DFT results

Q: What does PET-OMat-S (machine-learned potential) give for Ca2AsBr (space group P-6m2, no. 187)?
A: The lowest q = 0 optical phonon frequency ν_opt (minus sign if imaginary) is 73.25 1/cm.

Task: estimate the PBE result for LuFe2Co2Pb2 (space group Pnnm).
Answer: ΔH_f 0.2 eV per atom